RbCu₂I₃ (Cmcm)
functional: r²SCAN+rVV10
incompressibility: 18 GPa

Fe3TiO6 (P1)
functional: r²SCAN+U
calculated minimum direct energy gap: 1.94 eV